With DFT (r2SCAN), we obtain for Mo on the Sn site in NiAs-type AuSn (1 in 16) (remark: doubtful: two programs disagree under PBEsol) a mean distance from the doped site to its 6 nearest neighbours of 2.858 Å.